Simulation summary

SCAN run on CrPt (P4/mmm) (remark: doubtful: it includes the strain energy of another functional's geometry) finished: E_form = -0.5 eV/atom
AM05 run on Sn3Ge3Se5Te (P4mm) finished: E_form = -0.3 eV/atom
r2SCAN run on WNi4Al3 (I4/mmm, No. 139) finished: E_form = -0.4 eV/atom
LDA run on Sn5Ge6C (Pm, No. 6) (remark: doubtful: it includes the strain energy of another functional's geometry) finished: E_form = 0.3 eV/atom